At the LAK ΔSCF on r2SCAN geometries level, the nearest metal to an H on metal at an O vacancy holding two H (charge +2) in amorphous gallium-zinc oxide (2:1 Ga:Zn) (remark: not checked against measurements; a learned potential made the glass; most sites include a lasting rearrangement of the glass) shows a 1σ spread of the Ga 2p core-level binding-energy shift over 7 sites where that atom is Ga of 0.32 eV.

At the HSE06 ΔSCF on r2SCAN geometries level, the nearest metal to an H on metal at an O vacancy holding one H (charge +1) in amorphous gallium-zinc oxide (1:1 Ga:Zn) (remark: not checked against measurements; a learned potential made the glass) shows a 1σ spread of the Ga 2p core-level binding-energy shift over 14 sites where that atom is Ga of 0.26 eV.